Crystal & Space group & Case & Theory & Result & experimental value \\
\hline
4H-Ge & P63/mmc & neutral Ge vacancy (site 2 of 2), 32-atom cell & r2SCAN & average nearest-neighbor outward relaxation at the defect site -0.150 angstrom; maximum atomic displacement in the host lattice 0.342 angstrom & - \\
ZrTa2C3 & #164 & tungsten on the tantalum site, substituted fraction x = 1/8 & PBEsol & DOS within ~0.4 eV of EF 0.309 states/eV per atom & - \\
Ti2CTe2 & #139 & arsenic on the tellurium site, substituted fraction x = 1/10 & r²SCAN+rVV10 & unit cell dimension a 4.138 angstrom; unit cell dimension c 13.05 angstrom; mean distance between the dopant and its 4 nearest neighbours 2.575 angstrom; change in average atomic volume -1.038 % & - \\
monoclinic LaTaO4 & P21/c & (001) surface, 11.5 Å film & PBEsol & ionisation energy 5.7 eV & - \\
(100) ordered MgSe0.4Te0.6 surface & #12 & 9.2 Å thick & PBEsol+D3 & ionisation energy 5.2 eV & - \\
PtNi3Si4 & #99 & cobalt on the nickel site (site 2 of 3), dopant: Co, 8.33% & PBE & unit cell dimension a 3.231 angstrom; unit cell dimension c 9.600 angstrom; mean distance between the dopant and its 10 nearest neighbours 2.517 angstrom; change in average atomic volume -0.418 % & - \\
(11-20) α-titanium surface & - & 7.2 Å thick & PBE & WF 3.2 eV & Ti (P63/mmc): work function = 4.1 eV (polycrystal, preferred literature value) \\
Hf4TiSnS12 & #2 & - & MACE-MPA-0+D3(BJ) (machine-learned potential) & heat of formation -1.4 eV atom⁻¹ & - \\